| Compound | System | Method | Remark | Result |
|---|---|---|---|---|
| Ti(cyclo[CCHCHCHCH])Cl3 adsorbed on Al-terminated γ-TiAl(110) | - | RPBE//rev-vdW-DF2 | the same calculation in rev-vdW-DF2 missed its lab check | formation energy w.r.t. Ti(s) + CH4(g) + HCl(g) + H2(g) 2.29 eV |
| interstitial H near the interface of pseudomorphic Si on Si0.75Ge0.25(001) | 1.3 Å into the Si from interface 1, bonded to 2 Si at charge +1, bonded to 1 Si at charge -1, Fermi level at the VBM of Si0.75Ge0.25, against H2 molecules | HISS | one site in one model; not checked against measurements | ΔHf (q = +1) 0.85 eV; ΔHf (q = 0) 1.79 eV; ΔHf (q = -1) 2.52 eV |
| Ir(211) with adsorbed CH2C(C)OH | - | optB88-vdW//rev-vdW-DF2 | the same calculation in rev-vdW-DF2 missed its lab check | formation energy relative to CH4(g), H2O(g) and H2(g) 2.65 eV |
| a-InGaZnO4:O_i | at a site where it rests at charge 0 as a peroxide ion, with O bonded to Ga at 2.00 Å, Zn at 2.28 Å, and O bonded to Ga at 1.93 Å, Zn at 2.14 Å, In at 2.43 Å, Fermi level at the conduction band minimum, against ½O2 | HSE06 | a learned potential made the glass; not checked against measurements, and a related check on crystals missed; one site in one model | charged-state formation energy (q = 0) 0.80 eV |
| CHCCHCCH adsorbed on the Al/Co termination of CoAl(110) | - | RPBE//rev-vdW-DF2 | the same calculation in rev-vdW-DF2 missed its lab check | formation energy relative to CH4(g) and H2(g) 6.99 eV |
| BHN(CH3)2 adsorbed on Mo(321) | - | optB88-vdW//rev-vdW-DF2 | the same calculation in rev-vdW-DF2 missed its lab check | formation energy (gas-phase reference states: BH3, NH3, CH4, H2) -1.66 eV |
| Ru(10-15) with adsorbed cyclo-C(CH2CH3)CH2CH2CH2CHCH | - | r²SCAN+rVV10//rev-vdW-DF2 | the same calculation in rev-vdW-DF2 missed its lab check | formation energy relative to CH4(g) and H2(g) 4.67 eV |
| Si vacancy close to the SiO2/strained Si0.75Ge0.25(001) interface (in-plane lattice constant of Si) | 2.0 Å into the Si0.75Ge0.25 from interface 2, at a site bonded to 4 Si, Fermi level at the VBM of Si0.75Ge0.25, against Si | HISS | one site in one model; a nearby site is lower; a lower state of another sort isn't counted; includes a wider rearrangement of the stack; the carrier is trapped on other atoms nearby; not converged with the cell's size; not checked against measurements | ΔHf (q = +1) 3.79 eV |